First-principles data

Task: estimate the DFT (r2SCAN) result for Li on Ti's site in cubic SrTiO3 (Pm-3m) (remark: this charge state isn't settled).
Answer: μ_Li in the PAW sphere at defect charge state q = 0 0.00 μB

Task: estimate the DFT (r2SCAN) result for Li<sub>C</sub> in Si<sub>2</sub>CN<sub>4</sub> (#41) (remark: this charge state isn't settled).
Answer: μ_Li in the PAW sphere at defect charge state q = +2 0.02 μB and μ_Li in the PAW sphere at defect charge state q = 0 -0.01 μB